First-principles data

Crystal & System & Method & Remark & max_(i<j) (Ej − Ei) along the reaction path, including desorption [eV] \\
\hline
HfO2(-111) (monoclinic, fluorinated surface, 18.3 F/nm²) & etch step *HfF4 + *O + HF(g) + HF(g) → *HfF4-F + *O-H + HF(g) (HF splitting its H-F bond over HfF4 and O, with a second HF as the proton's relay), Hf site with initial d(Hf–O) = 1.96, 1.98, 2.22 Å and d(Hf–F) = 2.01, 2.05, 2.14, 2.34 Å, 1.31 nm² supercell & HSE06-D3(BJ)//r²SCAN+rVV10 & not checked against measurements; a better way to the gas may need less; the surface is metastable, as it has a lower form & 1.80 \\